Simulation summary

Task: estimate the DFT (r2SCAN) result for an O atom (bonded to 3 In and 1 Ga at 1.86 to 2.32 Å) in amorphous In-Ga oxide (In:Ga = 2:1) (defect-free, quenched sample 8) (remark: such values missed their lab check; a learned potential made the glass).
Answer: ¹⁷O quadrupole coupling constant (C_Q) -3.49 MHz and quadrupolar asymmetry 0.81

Task: estimate the LAK on r2SCAN geometries result for an O atom (bonded to 1 Ga and 2 Zn; 2.45 Å from the defect) at interstitial H (charge -1; as a hydroxyl; nearest metals Zn at 2.2 Å, Zn at 2.4 Å, Zn at 2.4 Å, Zn at 2.4 Å and Zn at 2.7 Å) in amorphous GaZnO_x (Ga/Zn = 1/2) (remark: such values missed their lab check; a learned potential made the glass; metals trap two of the electrons, and in HSE06 such forms are almost never as stable as charge +1; includes a lasting rearrangement of the glass).
Answer: ¹⁷O quadrupole coupling constant (C_Q) 3.92 MHz

Q: What does HSE06 on r2SCAN geometries give for an O atom (bonded to 3 In and 1 Zn; 3.75 Å from the defect) at interstitial H (charge +1; as a hydroxyl; nearest metals In at 2.6 Å, In at 2.7 Å, In at 2.7 Å, Zn at 2.9 Å and Ga at 2.9 Å) in amorphous In-Ga-Zn oxide (In:Ga:Zn = 5:1:6) (remark: such values missed their lab check; a learned potential made the glass; includes a lasting rearrangement of the glass)?
A: The ¹⁷O quadrupole coupling constant (C_Q) is 3.15 MHz.

Q: What does HSE06 on r2SCAN geometries give for an O atom (bonded to 3 In and 1 Zn; 3.37 Å from the defect) at an O vacancy (charge 0; the missing O was bonded to 1 Ga and 3 Zn; nearest metals Zn at 1.6 Å, Ga at 1.7 Å, Zn at 2.3 Å, Zn at 2.5 Å and In at 3.2 Å) in amorphous In-Ga-Zn oxide (In:Ga:Zn = 3:2:1) (remark: such values missed their lab check; a learned potential made the glass)?
A: The ¹⁷O quadrupole coupling constant (C_Q) is -2.46 MHz.

Q: What does HSE06 on r2SCAN geometries give for an O atom (bonded to 2 In and 1 Ga at 1.84 to 2.16 Å) in a-InGaZnO (In:Ga:Zn = 4:1:1) (pristine structure from quench run 5) (remark: such values missed their lab check; a learned potential made the glass)?
A: The ¹⁷O quadrupole coupling constant (C_Q) is 4.09 MHz.

Q: What does HSE06 on r2SCAN geometries give for an O atom (bonded to 2 In and 2 Ga at 1.96 to 2.16 Å) in amorphous InGaO_x (In/Ga = 1/2) (pristine structure from quench run 8) (remark: such values missed their lab check; a learned potential made the glass; the sign means little, as η is near 1)?
A: The ¹⁷O quadrupole coupling constant (C_Q) is 1.68 MHz.

Task: estimate the HSE06 on r2SCAN geometries result for an O atom (bonded to 2 In and 1 Zn; to 3 In without the defect; 1.56 Å from the defect) at interstitial H (charge -1; as a hydroxyl; nearest metals In at 2.6 Å, In at 2.7 Å, In at 2.7 Å, In at 3.0 Å and In at 3.1 Å) in amorphous In-Zn oxide (In:Zn = 5:1) (remark: such values missed their lab check; a learned potential made the glass; it may ionize in a larger cell; metals trap two of the electrons, and in HSE06 such forms are almost never as stable as charge +1; includes a lasting rearrangement of the glass).
Answer: ¹⁷O quadrupole coupling constant (C_Q) 1.91 MHz

Q: What does DFT (r2SCAN) give for an O atom (neighbours Zn at 2.06 Å (which has 4 O), In at 2.14 Å (6 O), In at 2.28 Å (6 O), In at 2.28 Å (6 O); 2.49 Å from the defect) at interstitial H (charge -1; as H on metal; nearest metals Zn at 1.7 Å, In at 1.9 Å, In at 2.7 Å, In at 3.1 Å and In at 3.2 Å) in amorphous In-Zn oxide (In:Zn = 2:1) (remark: such values missed their lab check; a learned potential made the glass; usually not the lowest form at this charge)?
A: The ¹⁷O quadrupole coupling constant (C_Q) is 3.07 MHz and the quadrupolar asymmetry is 0.56.

Task: estimate the HSE06 on r2SCAN geometries result for an O atom (bonded to 2 In and 1 Zn; 3.15 Å from the defect) at an O vacancy holding one H (charge -1; as H on metal; the missing O was bonded to 2 In and 2 Zn; nearest metals Zn at 1.7 Å, In at 1.9 Å, Zn at 2.2 Å, In at 2.4 Å and Zn at 3.3 Å) in a-InGaZnO (In:Ga:Zn = 3:1:1) (remark: such values missed their lab check; a learned potential made the glass; it may ionize in a larger cell; metals trap two of the electrons, and in HSE06 such forms are almost never as stable as charge +1).
Answer: ¹⁷O quadrupole coupling constant (C_Q) 4.76 MHz

Q: What does LAK on r2SCAN geometries give for an O atom (bonded to 3 Ga; 2.73 Å from the defect) at an O vacancy holding one H (charge +1; as H on metal; the missing O was bonded to 3 Ga; nearest metals Ga at 1.6 Å, Ga at 2.8 Å, Ga at 3.0 Å, Ga at 3.1 Å and Ga at 3.3 Å) in amorphous Ga2O3 (remark: such values missed their lab check; a learned potential made the glass)?
A: The ¹⁷O quadrupole coupling constant (C_Q) is 4.81 MHz.

Task: estimate the LAK on r2SCAN geometries result for an O atom (bonded to 2 In and 2 Zn; 3.65 Å from the defect) at interstitial H (charge -1; as a hydroxyl; nearest metals Zn at 2.4 Å, Zn at 2.5 Å, In at 2.9 Å, Zn at 3.0 Å and In at 3.1 Å) in amorphous InZnO_x (In/Zn = 1/2) (remark: such values missed their lab check; a learned potential made the glass; it may ionize in a larger cell; metals trap two of the electrons, and in HSE06 such forms are almost never as stable as charge +1; includes a lasting rearrangement of the glass).
Answer: ¹⁷O quadrupole coupling constant (C_Q) -3.94 MHz

Q: What does HSE06 on r2SCAN geometries give for an O atom (bonded to 2 Ga and 1 Zn; 3.60 Å from the defect) at an O vacancy (charge +2; the missing O was bonded to 2 Ga and 1 Zn; nearest metals Zn at 2.2 Å, Ga at 2.9 Å, Ga at 3.4 Å, Ga at 3.4 Å and Zn at 3.4 Å) in amorphous GaZnO_x (Ga/Zn = 2/1) (remark: such values missed their lab check; a learned potential made the glass; includes a lasting rearrangement of the glass)?
A: The ¹⁷O quadrupole coupling constant (C_Q) is -4.99 MHz.

Q: What does LAK on r2SCAN geometries give for an O atom (bonded to 1 In and 3 Zn; 2.66 Å from the defect) at an O vacancy (charge +2; the missing O was bonded to 2 In and 1 Zn; nearest metals In at 1.7 Å, In at 2.4 Å, Zn at 2.8 Å, Ga at 3.1 Å and Zn at 3.5 Å) in a-InGaZnO (In:Ga:Zn = 2:1:2) (remark: such values missed their lab check; a learned potential made the glass)?
A: The ¹⁷O quadrupole coupling constant (C_Q) is -2.31 MHz.

Task: estimate the LAK on r2SCAN geometries result for an O atom (bonded to 1 In and 2 Ga; 3.27 Å from the defect) at an O vacancy (charge 0; the missing O was bonded to 1 In, 1 Ga and 2 Zn; nearest metals Zn at 1.7 Å, In at 1.7 Å, Zn at 1.8 Å, Ga at 2.4 Å and Ga at 3.6 Å) in a-InGaZnO (In:Ga:Zn = 1:4:1) (remark: such values missed their lab check; a learned potential made the glass).
Answer: ¹⁷O quadrupole coupling constant (C_Q) 4.73 MHz

Q: What does HSE06 on r2SCAN geometries give for an O atom (bonded to 1 In and 2 Ga; 2.70 Å from the defect) at an O vacancy (charge +2; the missing O was bonded to 3 Ga; nearest metals Ga at 2.2 Å, Ga at 2.3 Å, Ga at 2.3 Å, Ga at 3.4 Å and In at 3.4 Å) in amorphous InGaO_x (In/Ga = 1/5) (remark: such values missed their lab check; a learned potential made the glass)?
A: The ¹⁷O quadrupole coupling constant (C_Q) is 6.20 MHz.

Task: estimate the HSE06 on r2SCAN geometries result for an O atom (bonded to 2 In and 1 Ga at 1.82 to 2.15 Å) in amorphous InGaO_x (In/Ga = 1/1) (pristine structure from quench run 6) (remark: such values missed their lab check; a learned potential made the glass).
Answer: ¹⁷O quadrupole coupling constant (C_Q) 5.43 MHz

Task: estimate the DFT (r2SCAN) result for an O atom (neighbours Zn at 1.88 Å (which has 4 O), Ga at 1.92 Å (5 O), Zn at 1.95 Å (4 O); 2.62 Å from the defect) at interstitial H (charge -1; as H on metal; nearest metals Ga at 1.5 Å, Zn at 2.8 Å, Zn at 2.9 Å, Ga at 3.1 Å and Ga at 3.2 Å) in amorphous GaZnO_x (Ga/Zn = 1/1) (remark: such values missed their lab check; a learned potential made the glass; usually not the lowest form at this charge).
Answer: ¹⁷O quadrupole coupling constant (C_Q) 4.13 MHz and quadrupolar asymmetry 0.06

Q: What does DFT (r2SCAN) give for an O atom (bonded to 3 In; 3.97 Å from the defect) at interstitial H (charge +1; as a hydroxyl; nearest metals In at 2.5 Å, In at 2.6 Å, In at 2.6 Å, In at 2.8 Å and In at 3.1 Å) in a-InGaZnO (In:Ga:Zn = 10:1:1) (remark: such values missed their lab check; a learned potential made the glass; includes a lasting rearrangement of the glass)?
A: The ¹⁷O quadrupole coupling constant (C_Q) is 5.11 MHz and the quadrupolar asymmetry is 0.38.

Q: What does HSE06 on r2SCAN geometries give for an O atom (bonded to 3 Ga and 1 Zn; 3.89 Å from the defect) at interstitial H (charge -1; as H on metal; nearest metals Ga at 1.5 Å, Ga at 2.7 Å, Ga at 2.8 Å, Ga at 3.2 Å and Zn at 3.4 Å) in amorphous GaZnO_x (Ga/Zn = 5/1) (remark: such values missed their lab check; a learned potential made the glass; usually not the lowest form at this charge; the sign means little, as η is near 1)?
A: The ¹⁷O quadrupole coupling constant (C_Q) is -2.52 MHz.

Task: estimate the DFT (r2SCAN) result for an O atom (bonded to 1 In and 2 Ga; 2.86 Å from the defect) at an O vacancy (charge +2; the missing O was bonded to 2 Ga and 1 Zn; nearest metals Ga at 1.9 Å, Zn at 2.1 Å, Ga at 2.6 Å, Ga at 3.2 Å and Zn at 3.3 Å) in a-InGaZnO (In:Ga:Zn = 1:3:2) (remark: such values missed their lab check; a learned potential made the glass).
Answer: ¹⁷O quadrupole coupling constant (C_Q) 5.03 MHz and quadrupolar asymmetry 0.17

Task: estimate the HSE06 on r2SCAN geometries result for an O atom (bonded to 3 In and 1 Zn; 3.50 Å from the defect) at an O vacancy with one H 4.1 Å away (charge -1; as H on metal; the missing O was bonded to 2 In and 2 Zn; the metals nearest to the vacant site are Zn at 1.6 Å, In at 1.8 Å, In at 2.5 Å, In at 3.1 Å and Zn at 3.3 Å) in amorphous In-Zn oxide (In:Zn = 1:1) (remark: such values missed their lab check; a learned potential made the glass; metals trap two of the electrons, and in HSE06 such forms are almost never as stable as charge +1).
Answer: ¹⁷O quadrupole coupling constant (C_Q) -1.79 MHz

Q: What does HSE06 on r2SCAN geometries give for an O atom (bonded to 1 In, 1 Ga and 2 Zn; 3.57 Å from the defect) at an O vacancy (charge 0; the missing O was bonded to 4 Zn; nearest metals Zn at 1.6 Å, Zn at 1.8 Å, Zn at 1.9 Å, Zn at 2.6 Å and Ga at 3.5 Å) in a-InGaZnO (In:Ga:Zn = 1:3:6) (remark: such values missed their lab check; a learned potential made the glass)?
A: The ¹⁷O quadrupole coupling constant (C_Q) is -3.74 MHz.

Task: estimate the HSE06 on r2SCAN geometries result for an O atom (bonded to 3 In at 2.07 to 2.12 Å) in amorphous In-Ga-Zn oxide (In:Ga:Zn = 1:2:1) (defect-free, quenched sample 6) (remark: such values missed their lab check; a learned potential made the glass).
Answer: ¹⁷O quadrupole coupling constant (C_Q) 5.18 MHz

Task: estimate the HSE06 on r2SCAN geometries result for an O atom (bonded to 1 In, 1 Ga and 2 Zn; 2.85 Å from the defect) at an O vacancy holding two H (charge 0; as two H on metals; the missing O was bonded to 2 In and 2 Zn; nearest metals In at 2.2 Å, In at 2.2 Å, Zn at 2.4 Å, Zn at 3.1 Å and Zn at 3.1 Å) in amorphous In-Ga-Zn oxide (In:Ga:Zn = 2:1:3) (remark: such values missed their lab check; a learned potential made the glass).
Answer: ¹⁷O quadrupole coupling constant (C_Q) -2.38 MHz